CuRh<sub>2</sub>O<sub>6</sub> [P4<sub>2</sub>/mnm, #136] by r2SCAN+U → E<sub>form</sub> -0.80 eV/atom